First-principles data

1. ZnSe (P6_3mc, No. 186), with the lattice vectors of MnSe: DFT-PBE mean NN distance 2.563 Å, avg. NN distance at the Zn site (4 neighbors) 2.572 Å
2. AgInAsCl (P3m1, No. 156), (0001) biaxial strain, ε_∥ = +2%, ε_⊥ = 0: BLYP energy relative to the unstrained structure 4.792 meV atom⁻¹, mean in-plane stress (negative in compression) 1.298 GPa